V2WMoTe8 (vanadium tungsten molybdenum telluride) (space group P3m1), (0001) biaxial strain, ε = +1%; rev-vdW-DF2; average DOS within approximately ±0.4 eV of the Fermi level 0.347 states/eV per atom; spin polarisation near the Fermi level -17.73 %; maximum site-projected spin moment 0.871 μB; strain energy per atom 2.041 meV/atom; average of the two in-plane principal stresses (tension taken as positive) 1.276 GPa